Simulation summary

Calculations on Ga₃Tl₃Se₅Te (Cm) with r²SCAN+D3(BJ) yield a formation enthalpy of -0.43 eV atom⁻¹.